DFT results

gaseous Mn(OH), name: hydroxomanganese | ωB97M-V//ωB97X-D3(BJ) | contribution of manganese 4s atomic orbitals to the molecular orbital that loses an electron on vertical ionization 75 % | contribution of oxygen 2p atomic orbitals to the molecular orbital that loses an electron on vertical ionization 6 % | fraction of the vertically ionized orbital outside the occupied free-atom shells 14 % | RMS radius of the orbital vacated by vertical ionization 1.7 Å